Calculated properties

Task: estimate the ωB97M-V/C-PCM//B3LYP-D4 result for Si-N bond scission by aqueous H3PO4 in Si(NH2)F2-NHSiH3 (a model cluster for Si3N4) (3 additional explicit water molecules, 1 M etchant, associative pathway, not the lowest path found) (remark: this method missed its lab check; the vibrations don't confirm a saddle; ωB97M-V's Si-N barriers are far below those from measured etch rates).
Answer: ΔG‡(25 °C, largest rise from reactants or any earlier minimum) 49.2 kJ/mol

Task: estimate the r2SCAN-D4/SMD//B3LYP-D4 result for H3PO4-assisted hydrolysis of the Si–N bond in the silicon nitride cluster model SiF3-N(SiH3)2 in aqueous solution (3 additional explicit water molecules, 1 M etchant, associative pathway, not the lowest path found) (remark: this method missed its lab check; ωB97M-V's Si-N barriers are far below those from measured etch rates).
Answer: ΔG‡(25 °C, largest rise from reactants or any earlier minimum) 41.0 kJ/mol

Task: estimate the ωB97M-V/SMD//B3LYP-D4 result for the aqueous cleavage of the Ga-As bond of Ga(OH)2(H2O)-AsH2 (a cluster model of GaAs) by H3PO4 (4 further explicit waters, etchant at 1 mol/L, a path on which the metal first binds the new group) (remark: this method missed its lab check; the metal has fewer neighbors than in many solids, so may react far more easily than its film; the metal may hold too few waters; ωB97M-V's barriers on metals are below measured ones).
Answer: ΔG‡(25 °C, largest rise from reactants or any earlier minimum) 81.5 kJ/mol and log10 of the per-bond transition state theory rate in s⁻¹ at 25 °C in 1 M etchant -1.5

Q: What does PBE0-D3(BJ)/SMD//B3LYP-D4 give for H2SO4-assisted hydrolysis of the Si–N bond in the silicon nitride cluster model Si(NHSiH3)2F-NHSiH3 in aqueous solution (3 more waters included explicitly, 1 mol dm⁻³ etchant with its components already associated, proceeds associatively, not by the lowest path found) (remark: this method missed its lab check; rough, as a constrained structure stands in for a saddle; ωB97M-V's Si-N barriers are far below those from measured etch rates)?
A: The ΔG‡(25 °C, largest rise from reactants or any earlier minimum) is 68.6 kJ/mol.

Task: estimate the ωB97M-V/C-PCM//B3LYP-D4 result for F⁻-mediated splitting of SiH2F-GeH3 (SiGe model cluster) at its Si–Ge bond under aqueous conditions (microsolvated by 3 extra waters, 1 mol/L etchant, associative route) (remark: this method missed its lab check; ωB97M-V's barriers for Ge and SiGe are far above those from measured etch rates).
Answer: ΔG‡(25 °C, largest rise from reactants or any earlier minimum) 49.3 kJ/mol and log10 of the per-bond transition state theory rate in s⁻¹ at 25 °C in 1 M etchant 4.2

Task: estimate the r2SCAN-D4/SMD//B3LYP-D4 result for aqueous-phase Si–N bond cleavage by H2O, aided by ethylenediamine, in the SiN_x model cluster Si(NH2)3-NHSiH3 (microsolvated by 3 extra waters, 1 mol/L etchant, associative route) (remark: this method missed its lab check; probably overstates the barrier, as another protonated group would leave first; ωB97M-V's Si-N barriers are far below those from measured etch rates).
Answer: ΔG‡(25 °C, largest rise from reactants or any earlier minimum) 61.9 kJ/mol and log10 of the per-bond transition state theory rate in s⁻¹ at 25 °C in 1 M etchant 1.9

Q: What does PBE0-D3(BJ)/SMD//B3LYP-D4 give for the reaction of NH3 with Si(GeH3)(OH)2–GeH3 (model compound for SiGe) that cleaves the Si–Ge linkage in aqueous solution (microsolvated by 3 extra waters, 1 mol/L etchant, associative route) (remark: this method missed its lab check; ωB97M-V's barriers for Ge and SiGe are far above those from measured etch rates)?
A: The ΔG‡(25 °C, largest rise from reactants or any earlier minimum) is 71.2 kJ/mol and the log10 of the per-bond transition state theory rate in s⁻¹ at 25 °C in 1 M etchant is 0.3.

Task: estimate the ωB97M-V/SMD//B3LYP-D4 result for the aqueous cleavage of the Si-O bond of SiF2-O in the ring SiF2O(SiH2O) (a cluster model of strained SiO2) by water (competing associative path, not the lowest found, 3 extra explicit waters, pure water) (remark: this method missed its lab check; rough, as a constrained structure stands in for a saddle).
Answer: ΔG‡(25 °C, largest rise from reactants or any earlier minimum) 27.2 kJ/mol

Q: What does r2SCAN-D4/SMD//B3LYP-D4 give for the aqueous cleavage of the Si-C bond of Si(OH)3-C2H5 (a cluster model of a low-k film, as made or after a plasma) by HF (3 further explicit waters, etchant at 1 mol/L, associative path) (remark: this method missed its lab check)?
A: The ΔG‡(25 °C, largest rise from reactants or any earlier minimum) is 146.9 kJ/mol and the log10 of the per-bond transition state theory rate in s⁻¹ at 25 °C in 1 M etchant is -12.9.

Task: estimate the ωB97M-V/SMD//B3LYP-D4 result for the breaking of the Si-O bond in a cluster model of SiO2, Si(OH)2F-OSi(OH)3, by H3PO4 with H3O⁺ participation in the aqueous phase (3 more waters included explicitly, 1 mol dm⁻³ etchant with its components already associated, proceeds associatively, not by the lowest path found) (remark: this method missed its lab check).
Answer: ΔG‡(25 °C, largest rise from reactants or any earlier minimum) 55.7 kJ/mol

Q: What does r2SCAN-D4/SMD//B3LYP-D4 give for the breaking of the Ge-O bond in a cluster model of GeO2, Ge(OH)F2-OGe(OH)3, by HF with H3O⁺ participation in the aqueous phase (1 M pre-complexed etchant, +3 explicit H2O, associative route) (remark: this method missed its lab check)?
A: The Δ‡G at 25 °C (greatest increase from the reactants or any preceding local minimum, counting those off the path) is 43.4 kJ/mol and the log10 of the reaction rate per bond in 1/s from the Eyring equation at 25 °C with the preassociated etchant complex at 1 M is 5.2.

Q: What does PBE0-D3(BJ)/SMD//B3LYP-D4 give for the aqueous oxidation of the Ge-H bond of Ge(SiH3)2(OH)-H (a cluster model of SiGe) by peracetic acid (3 further explicit waters, etchant at 1 mol/L, one-step oxidation) (remark: this method missed its lab check; B3LYP-D4 and ωB97M-V disagree, so the saddle may be misplaced; ωB97M-V's barriers for Ge and SiGe are far above those from measured etch rates)?
A: The ΔG‡(25 °C, largest rise from reactants or any earlier minimum) is 94.9 kJ/mol and the log10 of the per-bond transition state theory rate in s⁻¹ at 25 °C in 1 M etchant is -3.8.

Q: What does ωB97M-V/C-PCM//B3LYP-D4 give for the aqueous-phase breaking of the Ge-H bond of Ge(OH)3-H by the F⁻ ion (3 additional explicit water molecules, 1 M etchant, associative pathway, not the lowest path found) (remark: this method missed its lab check; ωB97M-V's barriers for Ge and SiGe are far above those from measured etch rates)?
A: The ΔG‡(25 °C, largest rise from reactants or any earlier minimum) is 141.9 kJ/mol.

Task: estimate the PBE0-D3(BJ)/SMD//B3LYP-D4 result for the attack of HF2⁻, accompanied by NH4⁺, that cleaves the Hf–O bond of Hf(OH)3-OHf(OH)3 (a molecular model of HfO2) in water (pathway via initial coordination of the entering group to the metal, an alternative to the lowest one located, 3 additional explicit waters, preassembled etchant at 1 mol/L) (remark: this method missed its lab check; the metal has fewer neighbors than in many solids, so may react far more easily than its film; the metal may hold too few waters; ωB97M-V's barriers on metals are below measured ones; forms with a further bridge, which can be much lower, were left out).
Answer: ΔG‡(25 °C, largest rise from reactants or any earlier minimum) 74.9 kJ/mol

Task: estimate the r2SCAN-D4/SMD//B3LYP-D4 result for the H3PO4-assisted Si-O hydrolysis step in aqueous etching of SiO2 (modeled by the Si(OSiH3)3-OH cluster) (microsolvated by 3 extra waters, 1 mol/L etchant, associative route) (remark: this method missed its lab check).
Answer: ΔG‡(25 °C, largest rise from reactants or any earlier minimum) 66.5 kJ/mol and log10 of the per-bond transition state theory rate in s⁻¹ at 25 °C in 1 M etchant 1.1

Task: estimate the PBE0-D3(BJ)/SMD//B3LYP-D4 result for Si–N bond cleavage by aqueous NH2O⁻ in the silicon nitride cluster model Si(OH)3-NHSiH3 (microsolvated by 3 extra waters, 1 mol/L etchant, associative route) (remark: this method missed its lab check; ωB97M-V's Si-N barriers are far below those from measured etch rates).
Answer: ΔG‡(25 °C, largest rise from reactants or any earlier minimum) 58.7 kJ/mol and log10 of the per-bond transition state theory rate in s⁻¹ at 25 °C in 1 M etchant 2.5

Q: What does ωB97M-V/C-PCM//B3LYP-D4 give for the aqueous etch step in which H2O, aided by the F⁻ ion, breaks the Si-Ge bond of the SiGe model cluster Si(GeH3)(OH)2-GeH3 (3 additional explicit water molecules, 1 M etchant, associative pathway, not the lowest path found) (remark: this method missed its lab check; ωB97M-V's barriers for Ge and SiGe are far above those from measured etch rates)?
A: The ΔG‡(25 °C, largest rise from reactants or any earlier minimum) is 52.9 kJ/mol.

Q: What does PBE0-D3(BJ)/SMD//B3LYP-D4 give for the aqueous cleavage of the Si-C bond of Si(CH2SiH3)2(OH)-CH2SiH3 (a cluster model of SiC or SiCO) by HF2⁻ (3 further explicit waters, etchant at 1 mol/L, associative path) (remark: this method missed its lab check)?
A: The ΔG‡(25 °C, largest rise from reactants or any earlier minimum) is 156.8 kJ/mol and the log10 of the per-bond transition state theory rate in s⁻¹ at 25 °C in 1 M etchant is -14.7.

Q: What does r2SCAN-D4/SMD//B3LYP-D4 give for the H3O⁺-assisted aqueous reaction of HF with the low-k SiOCH model cluster Si(CH3)(OH)2-OSiH3 that breaks the Si–O bond (1 M pre-complexed etchant, +3 explicit H2O, associative route) (remark: this method missed its lab check)?
A: The ΔG‡(25 °C, largest rise from reactants or any earlier minimum) is 60.7 kJ/mol and the log10 of the reaction rate per bond in 1/s from the Eyring equation at 25 °C with the preassociated etchant complex at 1 M is 2.2.

Task: estimate the LC-ωPBE-D3(BJ)/SMD//B3LYP-D4 result for aqueous Si-C bond breaking with water as the reactant (Si(CH2SiH3)2F-CH2SiH3 cluster for SiC or SiCO) (associative reaction in pure water with 3 more waters included explicitly) (remark: this method missed its lab check).
Answer: ΔG‡(25 °C, largest rise from reactants or any earlier minimum) 190.9 kJ/mol and log10(k_Eyring/s⁻¹) per bond at 25 °C in pure water -20.6

Task: estimate the ωB97M-V/C-PCM//B3LYP-D4 result for Si-H bond cleavage in Si(OSiH3)2(SiH3)-H (cluster model of Si native oxide) by aqueous HF2⁻ (3 additional explicit water molecules, 1 M etchant, associative pathway, not the lowest path found) (remark: this method missed its lab check; rough, as a constrained structure stands in for a saddle).
Answer: ΔG‡(25 °C, largest rise from reactants or any earlier minimum) 104.4 kJ/mol

Q: What does LC-ωPBE-D3(BJ)/SMD//B3LYP-D4 give for the F⁻-induced scission of the Hf–O bond of Hf(OH)3-OSi(OH)3 (a model cluster for Hf silicate) in water (3 additional explicit waters, etchant concentration 1 mol/L, via initial coordination of the entering group to the metal) (remark: this method missed its lab check; the metal has fewer neighbors than in many solids, so may react far more easily than its film; the metal may hold too few waters; ωB97M-V's barriers on metals are below measured ones; forms with a further bridge, which can be much lower, were left out)?
A: The ΔG‡(25 °C, largest rise from reactants or any earlier minimum) is 50.3 kJ/mol and the log10 of the per-bond transition state theory rate in s⁻¹ at 25 °C in 1 M etchant is 4.0.

Task: estimate the PBE0-D3(BJ)/SMD//B3LYP-D4 result for the aqueous oxidation of the Si-Ge bond of Si(SiH3)2(OH)-GeH3 (a cluster model of SiGe) by peracetic acid (3 further explicit waters, etchant at 1 mol/L, multistep oxidation) (remark: this method missed its lab check; ωB97M-V's barriers for Ge and SiGe are far above those from measured etch rates).
Answer: ΔG‡(25 °C, largest rise from reactants or any earlier minimum) 79.8 kJ/mol and log10 of the per-bond transition state theory rate in s⁻¹ at 25 °C in 1 M etchant -1.2

Task: estimate the PBE0-D3(BJ)/SMD//B3LYP-D4 result for the aqueous reaction of HF with [In(OH)3-NH2]⁻, a cluster representing InN in base, to break the In-N bond (3 additional explicit waters, etchant concentration 1 mol/L, via initial coordination of the entering group to the metal) (remark: this method missed its lab check; the metal has fewer neighbors than in many solids, so may react far more easily than its film; the metal may hold too few waters; ωB97M-V's barriers on metals are below measured ones).
Answer: ΔG‡(25 °C, largest rise from reactants or any earlier minimum) 35.5 kJ/mol and log10 of the per-bond transition state theory rate in s⁻¹ at 25 °C in 1 M etchant 6.6